Zr<sub>2</sub>Sn [Pnma, #62] by DFT (PBEsol) -> volume 21.6 Å³/atom
LiGeBiTe3 [P3m1], (11-20) surface, 4.3 Å film by DFT (PBEsol) -> ionization energy 4.67 eV
Zr<sub>4</sub>AlC<sub>2</sub>Sb [P-6m2, #187] by DFT (LDA) -> density of states within about 0.2 eV of the Fermi level 0.381 states/eV per atom
Sn2Si4C3Ge3 [Pm], neutral Si vacancy (site 3 of 4), 24-atom cell by AM05 -> density of states within about 0.4 eV of the Fermi level 0.254 states/eV per atom
Y<sub>2</sub>ScRh<sub>3</sub> [P4/mmm, #123] by PET-MAD-S 1.6 (machine-learned potential) -> shear modulus (Hill average) 39.79 GPa, Young's modulus (Hill average) 106.6 GPa, elastic constant C11 158.7 GPa, elastic constant C12 76.28 GPa, elastic constant C13 90.80 GPa, elastic constant C33 165.6 GPa
Co2NiCu3 [P3m1], (11-20) surface, 3.7 Å film by DFT (PBEsol) -> net moment 0.72 μB/atom
PdAu2 [R-3m], (10-11) surface, 3.7 Å film by DFT (PBEsol) -> work function 5.20 eV
CaAuZn3 [C2/c], neutral Au vacancy, 30-atom cell, from the pure elements by DFT (r2SCAN) -> defect formation energy 1.74 eV
ZnHfN2 [R-3m], (11-20) surface, 5.0 Å film by DFT (PBEsol) -> electron affinity 2.91 eV
zinc-blende TiC [F-43m, #216], neutral interstitial Cu atom, 54-atom cell by HSEsol (remark: doubtful) -> calculated widest gap near the Fermi level 0.901 eV, net spin moment of the cell 0.992 μB
Pt<sub>2</sub>PdGe<sub>4</sub> [R-3m, #166] by MS-PBEl -> calculated band gap 0.00 eV
YSc<sub>2</sub>Al [P4/mmm, #123], La substitutional on Y, 1 in 8 by OFR2 (remark: doubtful: it includes the strain energy of another functional's geometry) -> substitution energy 0.22 eV
Cs<sub>4</sub>ClI<sub>3</sub> [Cmmm, #65], Rb substitutional on Cs (next to 1 Cl and 5 I), 1 in 16 by DFT (r2SCAN) -> lattice constant a 10.73 Å, lattice constant b 15.18 Å, lattice constant c 5.347 Å, mean distance from the doped site to its 6 nearest neighbours 3.690 Å, change in volume per atom -0.936 %
Ca<sub>2</sub>MnI<sub>6</sub> [R-3, #148], two-dimensional (2D) nanosheet, 1 layer by HISS -> net moment 0.56 μB/atom
KBaSb [F-43m] by hybrid DFT (HSE06) -> calculated smallest direct gap 1.958 eV
Zr<sub>5</sub>TaC<sub>2</sub>N<sub>4</sub> [P-6m2, #187], neutral C monovacancy, 48-atom cell by DFT (PBEsol) -> density of states within about 0.4 eV of the Fermi level 0.271 states/eV per atom
AuCu<sub>8</sub> [I4/mmm, #139], (101) surface, 9.9 Å film by hybrid DFT (HSE06) -> calculated band gap 0.00 eV
Li<sub>3</sub>Ba<sub>3</sub>SbBi<sub>2</sub> [P-62m, #189] by MACE-MPA-0 (machine-learned potential) -> volume 33.4 Å³/atom
NbRhAl2, (110) film, about 8 Å thick (on the ordered crystal's own axes), with Ru for the outermost Al by BLYP -> density of states within about 0.2 eV of the Fermi level 0.852 states/eV per atom
In<sub>5</sub>P<sub>4</sub>As [I-4, #82], (100) surface, 4.7 Å film by AM05 (remark: doubtful: it includes the strain energy of another functional's geometry) -> surface energy 0.87 J/m2
HfTi<sub>3</sub>Pd<sub>2</sub> [P4mm, #99], neutral Pd monovacancy (8-fold site), 24-atom cell, from the pure elements by r2SCAN+rVV10 -> defect formation energy 2.63 eV
NaSrVF<sub>6</sub> [P312, #149], neutral interstitial H atom, 27-atom cell, from the pure elements by DFT (PBEsol) -> defect formation energy 1.69 eV
Hf<sub>2</sub>TaC<sub>2</sub>N [P3m1, #156] by MACE-MPA-0 (machine-learned potential) -> bulk modulus 299 GPa
MgC<sub>2</sub> [P4<sub>2</sub>/mnm, #136], As substitutional on Mg, 1 in 16 by GAM (remark: doubtful: the cell's symmetry or starting geometry may have kept it from a lower structure) -> calculated widest gap near the Fermi level 0.816 eV, calculated gap between filled and empty levels 0.622 eV
AgAuS [P2<sub>1</sub>/m, #11], P substitutional on S, 1 in 12 by HSE06+D3(BJ) (remark: doubtful: it includes the strain energy of another functional's geometry) -> substitution energy 1.26 eV
TiNb [P4/nmm, #129], (110) surface, 4.6 Å film by DFT (r2SCAN) -> mean distance to the nearest neighbour 2.605 Å, distance between the film's outermost nuclei 2.218 Å, shortest distance between two atoms 2.593 Å
Ni2CuSn4 [R-3m], (10-11) surface, 10.7 Å film by PET-OMat-S (machine-learned potential) -> surface energy 0.76 J/m2
Fe<sub>4</sub>Pd<sub>4</sub>Ni [I4/mmm, #139], (001) surface, 7.2 Å film by DFT (PBEsol) -> surface energy 2.19 J/m2
Sr2P2O7 [C2/m], (110) surface, 17.0 Å film by HSE12s -> calculated band gap 5.92 eV
GaBPSb [Cm, #8], Se substitutional on P (next to 1 B), 1 in 6 by EV93 -> density of states within about 0.4 eV of the Fermi level 0.176 states/eV per atom
AgInZrTe<sub>3</sub> [P2<sub>1</sub>/m, #11], (010) surface, 8.2 Å film by hybrid DFT (HSE06) -> calculated band gap 1.13 eV
cesium thorium iodide (Cs2ThI6) [P-3m1, #164], (10-10)-oriented surface, 21.7 Å thick by HISS+SOC -> calculated smallest direct gap 4.238 eV